First-principles data

a-InGaZnO4 obtained at a quenching rate of 3 K ps⁻¹, Zn atom (bonded to 4 O at 1.90 to 2.13 Å), defect-free, quenched sample 5 / LAK on r2SCAN geometries (remark: such values missed their lab check; a learned potential made the glass) / electric quadrupole interaction constant C_Q(⁶⁷Zn): -30.2 MHz